Computed values

With DFT-r2SCAN, we obtain for thortveitite-type Cd<sub>2</sub>O<sub>7</sub>V<sub>2</sub> a mean interatomic distance between cadmium and its 6 nearest neighbouring atoms of 2.310 Å.